Calculated properties

NiAs-type BaO (P63/mmc), -1.2% uniaxial strain along [1-100]
functional: r2SCAN meta-GGA
atomic volume: 20.5 Å^3/atom

Cu1 Mg3 S3 Se1 (Cm)
functional: PET-MAD-S 1.6 (machine-learned potential)
lowest Γ-point phonon frequency excluding acoustic modes (imaginary reported as negative): 64.48 cm^-1

Hf2 N3 Y1 (I4/mmm)
functional: r2SCAN meta-GGA
remark: doubtful
length of lattice vector c: 13.85 angstrom

Au7 Cu1 (Fm-3m)
functional: HSE06 hybrid DFT
enthalpy of formation: -0.01 eV atom⁻¹